Computed values

Formula & Space group & Functional & Net magnetic moment [μB/atom] \\
\hline
Rh2O3(II)-type alumina & - & r²SCAN+rVV10 & 0.0 \\
Y$_5$Sb$_4$Te & No. 71 & r²SCAN+rVV10 & 0.0 \\